DFT results

Crystal & Space group & Theory & Energy separation to the next valence band of the same spin [eV] \\
\hline
TlNiRuCl6 & P312 & r2SCAN+U+rVV10 & 0.02 \\